DFT results

formula & symmetry & system & functional & remark & result \\
\hline
MgZrRu4 & F-43m & at the lattice parameters of MgZrFe4 & DFT-PBEsol & - & N(E) within ~0.2 eV of EF 0.832 states/eV per atom \\
Mg3Cd3Se2Te4 & P3m1 & +1% biaxial strain in the (0001) plane & DFT-PBEsol & doubtful & average high-frequency dielectric constant 6.799; long-wavelength index of refraction (isotropic average) 2.608 \\